{"formula": "FeZrCl₆", "sg": "P3̄1c", "xc": "constrained RPA (on PBEsol's bands without spin)", "U_cRPA (frontier d bands) [eV]": 3.7, "Hund's exchange J_H of the frontier d bands from constrained RPA [eV]": 0.47, "cRPA U/W ratio of the frontier d bands": 4.16}
{"formula": "TcO3·H2O", "sg": "Cm", "case": "bands: r2scan", "xc": "constrained RPA (on r2SCAN's bands without spin)", "U_cRPA (frontier d bands) [eV]": 2.8, "Hund's exchange J_H of the frontier d bands from constrained RPA [eV]": 0.24, "cRPA U/W ratio of the frontier d bands": 0.66, "ratio (cost of electron transfer between two ions)/(orbital broadening by hopping)": 0.86}
{"formula": "LiRuF6", "sg": "R-3", "xc": "constrained RPA (on PBEsol's bands without spin)", "U_cRPA (frontier d bands) [eV]": 5.0, "Hund's exchange J_H of the frontier d bands from constrained RPA [eV]": 0.27, "cRPA U/W ratio of the frontier d bands": 12.41, "ratio (cost of electron transfer between two ions)/(orbital broadening by hopping)": 14.97}
{"formula": "Cs₂MnP₂O₇", "sg": "Pmmn", "case": "bands: r2scan", "xc": "constrained RPA (on r2SCAN's bands without spin)", "U_cRPA (frontier d bands) [eV]": 6.4, "Hund's exchange J_H of the frontier d bands from constrained RPA [eV]": 0.53, "cRPA U/W ratio of the frontier d bands": 2.06, "ratio (cost of electron transfer between two ions)/(orbital broadening by hopping)": 10.39}
{"formula": "spinel Cu₂GeO₄", "xc": "constrained RPA (on PBEsol's bands without spin)", "U_cRPA (frontier d bands) [eV]": 2.6, "cRPA U/W ratio of the frontier d bands": 2.08, "ratio (cost of electron transfer between two ions)/(orbital broadening by hopping)": 2.13}
{"formula": "Dy2CoTiO6", "sg": "P21/c", "case": "bands: r2scan", "xc": "constrained RPA (on r2SCAN's bands without spin)", "U_cRPA (frontier d bands) [eV]": 3.6, "Hund's exchange J_H of the frontier d bands from constrained RPA [eV]": 0.49, "cRPA U/W ratio of the frontier d bands": 1.45, "ratio (cost of electron transfer between two ions)/(orbital broadening by hopping)": 2.49}
{"formula": "zircon-type YCrO₄", "xc": "constrained RPA (on PBEsol's bands without spin)", "U_cRPA (frontier d bands) [eV]": 3.4, "Hund's exchange J_H of the frontier d bands from constrained RPA [eV]": 0.37, "cRPA U/W ratio of the frontier d bands": 3.09, "ratio (cost of electron transfer between two ions)/(orbital broadening by hopping)": 3.63}
{"formula": "VCl₂F₂", "sg": "I4/mmm", "case": "bands: r2scan", "xc": "constrained RPA (on r2SCAN's bands without spin)", "U_cRPA (frontier d bands) [eV]": 4.3, "Hund's exchange J_H of the frontier d bands from constrained RPA [eV]": 0.42, "cRPA U/W ratio of the frontier d bands": 2.74, "ratio (cost of electron transfer between two ions)/(orbital broadening by hopping)": 3.15}